- gas-phase reaction MoOCl4 + SiF(OSiH3)3 → MoOCl3F + SiCl(OSiH3)3, second reactant: a molecular model of a fluoride; surface modeled: silica: transition-state theory with Eckart tunneling on ωB97M-V//ωB97X-D3(BJ) (remark: not checked against measurements) log10 of the rate constant in cm³ molecule⁻¹ s⁻¹ (100 °C, high-pressure limit) -27.7, log10 of the rate constant in cm³ molecule⁻¹ s⁻¹ (200 °C, high-pressure limit) -25.2, log10 of the rate constant in cm³ molecule⁻¹ s⁻¹ (300 °C, high-pressure limit) -23.6, log10 of the rate constant in cm³ molecule⁻¹ s⁻¹ (400 °C, high-pressure limit) -22.4
- zincblende InAs, O at an interstitial site (Oᵢ): hybrid DFT (HSE06) (remark: a further charge may be stable; a lower state may be missing; this method missed its lab check) only stable charge 0.00 e
- surface reaction CH₂OH_ads → CHOH_ads + H_ads on single-crystal Ru(101̄5): RPBE//rev-vdW-DF2 activation barrier from the adsorbed reactant 0.39 eV
- amorphous Si₃N₄ film surface with NH₂ and NH site densities of 4.3 and 4.3 nm⁻², respectively, reaction N-H* + HfCp(NMe2)3 → N-Hf(C5H5)(NMe2)2* + HNMe2 (HfCp(NMe2)3 = (cyclopentadienyl)tris(dimethylamido)hafnium) at a full inhibitor layer of pivalic acid (bound by tBuCOOH + NH2* → C5H9O2* + NH3; 3.4 per nm²), 1.16 nm² cell, gas at 10 Pa: transition-state theory on HSE06-D3(BJ)//r2SCAN+rVV10 (remark: not checked against measurements; from a constrained structure, not a true saddle; its edge-sharing tetrahedra may be unusually reactive; one patch of a glass that a learned potential made; the slab has a lower form; with estimated vibrations) log10 of the rate constant of the reaction from the adsorbed state in s⁻¹ (250 °C) -89.2
- bare Co(0001), Mo atom (bonded to 6 C, and to 2 Co of the surface) of intact adsorbed Mo(CO)6, coverage 1.19 per nm²: r2SCAN ΔSCF on r2SCAN+rVV10 geometries (remark: its lab check passed, but had no case like this; its calibration, in a metal, may not carry over; at best metastable, as a reacted form is lower; less sure for a transition metal in a compound) core-level Mo 3d5/2 binding energy (from the Fermi level, calibrated to one measured line) 227.86 eV
- perovskite SrTiO₃/CaHfO₃ (110) superlattice, 1 and 1 cation planes in turn, stress-free: r2SCAN+rVV10 (remark: not checked against measurements) energy relative to 0.5 perovskite SrTiO3 + 0.5 perovskite CaHfO3 106.9 meV per formula unit
- the reaction CH2NH* → CH2* + NH* on Si-terminated hexagonal MoSi2(10-11): optB88-vdW//rev-vdW-DF2 (remark: not checked against measurements) reaction energy (each species adsorbed separately) -0.58 eV
- methylated amorphous SiO2 (a model of SiOCH), with 2.8 Si-CH3 and 1.4 OH per nm², MoCl5 adsorbed on a full inhibitor layer of (dimethylamino)trimethylsilane (bound by SiMe3(NMe2) + H* → SiC3H9* + C2H7N; 0.7 per nm²), 1.45 nm² cell: optB88-vdW//r2SCAN+rVV10 (remark: not checked against measurements; one patch of a glass that a learned potential made; the slab may have a lower form) molecular adsorption energy (negative if bound) -0.74 eV
- missing Al atom in the fcc Al(110) surface, ideal cut: PBEsol + transition-state theory with r2SCAN vibrations (remark: the same calculation in r2SCAN missed its lab check on pure metals' adatoms; this ideal face wouldn't be stable in equilibrium) log10 of the defect's own diffusion coefficient in cm²/s at 300 °C (across [-110]) -6.1
- bare Mo(110) slab, surface Mo atom (bonded to 10 Mo, and to N of the adsorbate; 0.1 Å above the adsorbate-free surface's top heavy atom; one of 3 alike) beside reacted Ta(NMe2)5 (split into C8H24N4Ta (on Mo) and C2H6N (on Mo)), coverage 0.89 per nm²: PBEsol ΔSCF on r2SCAN+rVV10 geometries (remark: its lab check passed, but had no case like this; other products may be lower) core-level Mo 3d5/2 binding energy (from the Fermi level, calibrated to one measured line) 227.72 eV, core-level Mo 3d5/2 binding-energy shift (relative to the substrate's own line) -0.18 eV
- Hf₀.₅Zr₀.₅O₂ (polar orthorhombic Pca2₁) doped with Y on 6.25% of the cation sublattice and charge-balanced by vacancies on 1.56% of O sites, (111) film at 0% biaxial strain, one quasi-random Hf15Zr15Y2O63 cell, uniform polarization reversal with the polar and spacer layers swapping roles: DFT-PBEsol (remark: the same calculation in r2SCAN+rVV10 missed its lab check; real films switch at far lower fields) intrinsic coercive field from the path's steepest slope (forward) 10.5 MV/cm, intrinsic coercive field from the path's steepest slope (backward) 8.1 MV/cm
- sublimation Al2(OSiMe3)2H4(s) → Al2(OSiMe3)2H4(g), molecular crystal, space group C2/c, 2 formula units per primitive cell: r2SCAN-D4//rev-vdW-DF2 (remark: the same calculation in rev-vdW-DF2 missed its lab check on differences between like compounds) static sublimation energy (no vibrations) 119.1 kJ/mol, sublimation enthalpy at 298 K (estimated as the static energy minus 2RT) 114.2 kJ/mol, D4 dispersion part of the static sublimation energy 57.5 kJ/mol
- fluorine-passivated Si(100)-2×1 surface with one fluorine atom on each dimer atom, etch step (*Si)2(*SiF)SiF + CF2(g) → (*Si)2SiF-CF2-*SiF (CF2 inserting into the Si-Si dimer bond), 1.18 nm² cell: r2SCAN+rVV10 (remark: not checked against measurements) adsorption energy before reaction (negative if bound) -0.37 eV, reaction energy (from the separated reactants to the product) -2.69 eV
- anatase TiO2 (space group I41/amd), N on O's site, charge 0, spin 1/2, about C2v symmetry, nucleus: O with 3 Ti at 1.92 to 2.00 Å, 2.52 Å from the atom with the most spin, mean of 2 alike: r2SCAN on HSE06 geometries (remark: this charge is never the stable one) quadrupole coupling eQVzz/h of ¹⁷O -0.97 MHz, net spin on the atom (in its Voronoi cell) 0.016 electrons
- L21 Cu₂HfAl, r2SCAN structure: r2SCAN with spin–orbit coupling + Boltzmann transport with a constant mean free path (remark: not checked against measurements) transverse orbital magnetoresistance Δρ/ρ (averaged over three axes, with field times mean free path at 100 T nm) 0.20 %, transverse orbital magnetoresistance Δρ/ρ (averaged over three axes, with field times mean free path at 1000 T nm) 10 %, longitudinal orbital magnetoresistance Δρ/ρ (averaged over three axes, with field times mean free path at 100 T nm) 0.27 %, longitudinal orbital magnetoresistance Δρ/ρ (averaged over three axes, with field times mean free path at 1000 T nm) 13 %
- low-density non-crystalline InGaZnO₄ (mass density 5.24 g/cm³), O atom (bonded to 2 In and 1 Zn; 3.96 Å from the defect) at an O vacancy (charge 0; the missing O was bonded to 3 In and 1 Zn; nearest metals In at 1.5 Å, In at 2.0 Å, Zn at 2.8 Å, In at 2.8 Å and In at 3.3 Å): HSE06 on r2SCAN geometries (remark: such values missed their lab check; a learned potential made the glass) quadrupole coupling C_Q of ¹⁷O -4.31 MHz